DFT-PBEsol predicts that Ag2CuIn (Pmm2) has a DOS within ~0.2 eV of E$_{F}$ of 0.341 states/eV per atom.

DFT-PBE predicts that LaMg intermetallic (No. 221) (in the LaZn lattice) has a DOS within ~0.2 eV of E$_{F}$ of 0.899 states/eV per atom and an average band velocity magnitude at E$_{F}$ of 4.413 10⁵ m/s.